Simulation summary

[r2SCAN+rVV10] Tl3Pr3HfS8 in R-3m: nearest-neighbour bond length d(Hf–S) = 2.59 angstrom, nearest-neighbour bond length d(Pr–S) = 2.83 angstrom, nearest-neighbour bond length d(Tl–S) = 3.20 angstrom
[r2SCAN+rVV10] C12H14CuF3O2 in P-1: nearest-neighbour bond length d(H–C) = 1.08 angstrom, shortest C–C bond length = 1.26 angstrom, nearest-neighbour bond length d(C–O) = 1.26 angstrom, nearest-neighbour bond length d(C–F) = 1.34 angstrom, nearest-neighbour bond length d(Cu–C) = 1.91 angstrom
[r2SCAN] NaV5Se8 in Cm: nearest-neighbour bond length d(V–Se) = 2.40 angstrom, nearest-neighbour bond length d(Na–Se) = 3.14 angstrom
[r2SCAN] MnAu4 in Immm: shortest Au–Au bond length = 2.77 angstrom, nearest-neighbour bond length d(Mn–Au) = 2.80 angstrom
[r2SCAN+U] NiMoO4 in P21/c: nearest-neighbour bond length d(Mo–O) = 1.73 angstrom, nearest-neighbour bond length d(Ni–O) = 2.01 angstrom
[r2SCAN+rVV10] Na3Li3CdI8 in R-3m: nearest-neighbour bond length d(Li–I) = 3.01 angstrom, nearest-neighbour bond length d(Cd–I) = 3.02 angstrom, nearest-neighbour bond length d(Na–I) = 3.16 angstrom
[r2SCAN+rVV10] Ba3Pd4Bi2Sb2 in P-3m1: nearest-neighbour bond length d(Pd–Bi) = 2.64 angstrom, nearest-neighbour bond length d(Pd–Sb) = 2.66 angstrom, nearest-neighbour bond length d(Ba–Pd) = 3.50 angstrom, nearest-neighbour bond length d(Ba–Sb) = 3.50 angstrom
[r2SCAN] Pd5GeBi in P4/mmm: nearest-neighbour bond length d(Pd–Ge) = 2.50 angstrom, nearest-neighbour bond length d(Pd–Bi) = 2.86 angstrom
[r2SCAN] FeRhIr6 in P4/mmm: nearest-neighbour bond length d(Fe–Ir) = 2.69 angstrom, shortest Ir–Ir bond length = 2.69 angstrom, nearest-neighbour bond length d(Rh–Ir) = 2.70 angstrom
[r2SCAN+rVV10] Ba2RhZn in R3m: nearest-neighbour bond length d(Rh–Zn) = 2.56 angstrom, nearest-neighbour bond length d(Ba–Rh) = 3.30 angstrom, nearest-neighbour bond length d(Ba–Zn) = 3.31 angstrom
[r2SCAN+U] RbLaPuCl6 in P-31c: nearest-neighbour bond length d(La–Cl) = 2.81 angstrom, nearest-neighbour bond length d(Pu–Cl) = 2.87 angstrom, nearest-neighbour bond length d(Rb–Cl) = 3.32 angstrom
[r2SCAN] Ba3Zn3In8 in Immm: nearest-neighbour bond length d(Zn–In) = 2.85 angstrom, nearest-neighbour bond length d(Ba–Zn) = 3.46 angstrom, nearest-neighbour bond length d(Ba–In) = 3.51 angstrom
[r2SCAN] YMg14Nb in Amm2: nearest-neighbour bond length d(Mg–Nb) = 3.05 angstrom, shortest Mg–Mg bond length = 3.08 angstrom, nearest-neighbour bond length d(Y–Nb) = 3.15 angstrom
[r2SCAN+U] Cu3NiO6 in Cmmm: nearest-neighbour bond length d(Cu–O) = 1.80 angstrom, nearest-neighbour bond length d(Ni–O) = 1.94 angstrom
[r2SCAN+rVV10] Rb2AuCdO in P21/m: nearest-neighbour bond length d(Cd–O) = 2.09 angstrom, nearest-neighbour bond length d(Rb–O) = 2.68 angstrom, nearest-neighbour bond length d(Au–Cd) = 2.69 angstrom
[r2SCAN+U] K4Fe4(PO4)5 in Cc: nearest-neighbour bond length d(P–O) = 1.51 angstrom, nearest-neighbour bond length d(Fe–O) = 1.90 angstrom, nearest-neighbour bond length d(K–O) = 2.68 angstrom
[r2SCAN] CaY2Ga9 in P4/mmm: nearest-neighbour bond length d(Y–Ga) = 3.00 angstrom, nearest-neighbour bond length d(Ca–Ga) = 3.01 angstrom, shortest Ga–Ga bond length = 3.01 angstrom
[r2SCAN] La4IrGe3 in Pmm2: nearest-neighbour bond length d(Ir–Ge) = 2.63 angstrom, shortest Ge–Ge bond length = 2.69 angstrom, nearest-neighbour bond length d(La–Ir) = 3.04 angstrom, nearest-neighbour bond length d(La–Ge) = 3.15 angstrom
[r2SCAN+U] Na2CuSi4O10 in P-1: nearest-neighbour bond length d(Si–O) = 1.58 angstrom, nearest-neighbour bond length d(Cu–O) = 1.94 angstrom, nearest-neighbour bond length d(Na–O) = 2.33 angstrom
[r2SCAN] BiPd2O4 in P-1: nearest-neighbour bond length d(Pd–O) = 1.97 angstrom, nearest-neighbour bond length d(Bi–O) = 2.25 angstrom
[r2SCAN+rVV10] C15H19ClN2OS in P-1: nearest-neighbour bond length d(H–N) = 1.03 angstrom, nearest-neighbour bond length d(C–H) = 1.08 angstrom, nearest-neighbour bond length d(C–O) = 1.22 angstrom, nearest-neighbour bond length d(C–N) = 1.33 angstrom, shortest C–C bond length = 1.39 angstrom, nearest-neighbour bond length d(C–S) = 1.69 angstrom
[r2SCAN] TiNb14Mo in Cmmm: nearest-neighbour bond length d(Nb–Mo) = 2.78 angstrom, shortest Nb–Nb bond length = 2.83 angstrom, nearest-neighbour bond length d(Ti–Nb) = 2.83 angstrom
[r2SCAN+rVV10] Cs3Al2As3 in P21/m: nearest-neighbour bond length d(Al–As) = 2.45 angstrom, nearest-neighbour bond length d(Cs–As) = 3.50 angstrom
[r2SCAN] Cu2ZrAl in P63/mmc: nearest-neighbour bond length d(Cu–Al) = 2.53 angstrom, nearest-neighbour bond length d(Cu–Zr) = 2.70 angstrom
[r2SCAN] Mg6ZnBi in Amm2: nearest-neighbour bond length d(Mg–Zn) = 2.85 angstrom, shortest Mg–Mg bond length = 3.03 angstrom, nearest-neighbour bond length d(Mg–Bi) = 3.10 angstrom
[r2SCAN+U] FeGa2F9 in P-3m1: nearest-neighbour bond length d(Ga–F) = 1.88 angstrom, nearest-neighbour bond length d(Fe–F) = 1.93 angstrom
[r2SCAN] Y6O5F8 in P1: nearest-neighbour bond length d(Y–O) = 2.19 angstrom, nearest-neighbour bond length d(Y–F) = 2.23 angstrom
[r2SCAN] Fe4Pd4Pt in I4/mmm: shortest Fe–Fe bond length = 2.57 angstrom, nearest-neighbour bond length d(Fe–Pd) = 2.60 angstrom, nearest-neighbour bond length d(Fe–Pt) = 2.67 angstrom
[r2SCAN] FeCo3 in Pmma: shortest Co–Co bond length = 2.42 angstrom, nearest-neighbour bond length d(Fe–Co) = 2.42 angstrom
[r2SCAN] LiMgZnF6 in P42nm: nearest-neighbour bond length d(Zn–F) = 1.93 angstrom, nearest-neighbour bond length d(Mg–F) = 1.96 angstrom, nearest-neighbour bond length d(Li–F) = 1.99 angstrom
[r2SCAN] perovskite sodium magnesium hydride: nearest-neighbour bond length d(Mg–H) = 1.95 angstrom, nearest-neighbour bond length d(Na–H) = 2.29 angstrom
[r2SCAN] ZrNbN in P4/nmm: nearest-neighbour bond length d(Nb–N) = 2.16 angstrom, nearest-neighbour bond length d(Zr–N) = 2.22 angstrom